Calculated properties

LAK ΔSCF on r²SCAN geometries run on amorphous 4:2:3 indium-gallium-zinc oxide, metal atom (of those within 4 Å) whose 1s level changes most at interstitial H (charge +1) (remark: not checked against measurements; a learned potential made the glass; some sites aren't minima in HSE06; some sites include a lasting rearrangement of the glass) finished: 1σ spread of the In 3d core-level binding-energy shift over 10 sites where that atom is In = 0.30 eV
rev-vdW-DF2//r²SCAN+rVV10 run on Ge(001)-(2×1)-H surface, reaction SiH4(g) + H* → SiH3* + H2(g) (exchange with a surface group; the molecule's Si atom gives one of its own H atoms to the leaving group, and takes the surface's) at a surface Sn atom next to Ge, lateral cell area of 2.56 nm² (remark: not checked against measurements; a lower path may exist) finished: ΔE‡ (from the adsorbed state) = 2.28 eV, apparent activation energy (TS relative to the separated reactants) = 2.08 eV, activation energy of the reverse reaction starting from the adsorbed products = 2.50 eV, effective energy barrier including the desorption step (largest climb from any state to any later state) = 2.28 eV